Simulation summary

Calculations on CoPtAl2 (P4/mmm) with DFT (LDA) (remark: doubtful: it includes the strain energy of another functional's geometry) yield an energy of mixing from CoAl and PtAl in the Pm-3m structure of 12.34 meV/atom.
With RPA@PBEsol, we obtain for Co3PtAl4 (Im-3m) (remark: doubtful: it includes the strain energy of another functional's geometry) an energy of mixing from CoAl and PtAl in the Pm-3m structure of 28.27 meV/atom.